According to GGA-PBEsol, zirconium orthosilicate (ZrSiO4) (space group No. 141) has a mass density of 4.644 g cm⁻³, a mean NN distance of 1.715 Å, an a-axis length of 6.618 Å, a length of lattice vector c of 5.986 Å and an average distance from the Zr site to its 8 nearest neighbors of 2.197 Å. Experiment gives it a density of 4.7 g/cm³ (zircon, 298 K) and a = 6.6, c = 5.98 Å (zircon).
According to GGA-PBE, CdCoCu4Sm (space group No. 166) has a formation energy of -0.09 eV/atom.
According to r²SCAN, Co2Fe3Ni (space group No. 164) has a net magnetization of 2.24 Bohr magnetons per atom.
According to r²SCAN, Hf2S7SeSn2 (space group No. 8) (+1% uniaxial strain along [001]) has a volume of 24.0 Å^3/atom.